First-principles data

cubic Co₃Zn (space group Pm3̄m, cubic) by DFT-r2SCAN -> B0 170 GPa
tetragonal GeO₂ (space group I4₁/amd, tetragonal) by DFT-r2SCAN -> B0 200 GPa [observed: GeO2 (rutile type, P42/mnm): bulk modulus 265 GPa (K' fixed at 4, high-pressure X-ray diffraction)]